Cl-substituted α-quartz SiO₂(0001) (1.4 O nm⁻² removed from the clean siloxane surface, 2 Cl added per O removed), 1.44 nm² cell
functional: r²SCAN+rVV10
remark: a rebuilt layer, which a real surface needn't reach
Bader charge before modification (mean), lifted surface Si bonded to 1 added Cl: 3.35 e
mean Bader charge after the modification, lifted surface Si bonded to 1 Cl of the added atoms: 3.29 e
average length on the unmodified surface of the back bonds to O that stay intact, for surface Si later lifted and bonded to 1 added Cl: 1.606 Å
d_avg of uncleaved silicon–oxygen back bonds once the surface is modified (lifted surface Si carrying 1 added Cl): 1.624 Å

Cl-adsorbed Au(111) (θ = 13.7 Cl/nm², initially adsorbate-free surface), 0.87 nm² cell
functional: r²SCAN+rVV10
remark: a rebuilt layer, which a real surface needn't reach
Bader charge before modification (mean), lifted surface Au bonded to 4 added Cl: -0.04 e
mean Bader charge after the modification, lifted surface Au bonded to 4 Cl of the added atoms: 0.83 e

a rearranged form of amorphous Si3N4 with F and NH, after adsorbing 5.2 HF per nm², 1.16 nm² cell
functional: r²SCAN+rVV10
remark: a rebuilt layer, which a real surface needn't reach; one patch of a glass that a learned potential made
Bader charge before modification (mean), lifted surface Si bonded to 2 added F: 3.24 e
mean Bader charge after the modification, lifted surface Si bonded to 2 F of the added atoms: 3.35 e
average length on the unmodified surface of the back bonds to N that stay intact, for surface Si later lifted and bonded to 2 added F: 1.744 Å
d_avg of uncleaved silicon–nitrogen back bonds once the surface is modified (lifted surface Si carrying 2 added F): 1.674 Å

F-adsorbed Ag(100) (θ = 3.0 F/nm², initially adsorbate-free surface), 1.33 nm² cell
functional: r²SCAN+rVV10
⟨q_Bader⟩ before modification, surface Ag sites taking up 1 added F: -0.02 e
mean QTAIM (Bader) atomic charge of surface Ag in the modified surface, 1 added F attached: 0.17 e
initial mean bond distance to back-bonded Ag neighbors, intact bonds, for surface Ag that takes up 1 added F: 2.870 Å
avg. Ag-Ag back bond length, modified surface, intact bonds, surface Ag with 1 added F: 2.880 Å

Cl-substituted a-Al₂O₃ (initially bare, 5.4 O nm⁻² replaced, 2 Cl for each), 1.11 nm² cell
functional: r²SCAN+rVV10
remark: a rebuilt layer, which a real surface needn't reach; one patch of a glass that a learned potential made
Bader charge before modification (mean), lifted surface Al bonded to 3 added Cl: 2.58 e
mean Bader charge after the modification, lifted surface Al bonded to 3 Cl of the added atoms: 2.53 e
average length on the unmodified surface of the back bonds to O that stay intact, for surface Al later lifted and bonded to 3 added Cl: 1.740 Å
d_avg of uncleaved aluminum–oxygen back bonds once the surface is modified (lifted surface Al carrying 3 added Cl): 1.822 Å

fluorinated anatase-phase TiO₂(001) with 4.7 nm⁻² terminal F, after adsorbing 4.7 nm⁻² of HF, 1.28 nm² cell
functional: r²SCAN+rVV10
remark: a rebuilt layer, which a real surface needn't reach
⟨q_Bader⟩ before modification, surface Ti sites taking up 2 added F: 2.34 e
mean QTAIM (Bader) atomic charge of surface Ti in the modified surface, 2 added F attached: 2.43 e
avg. Ti-O back bond length, surface before modification, intact bonds, surface Ti with 2 added F: 1.928 Å
average length of the unbroken Ti–O back bonds after surface modification, for surface Ti atoms with 2 added F attached: 1.923 Å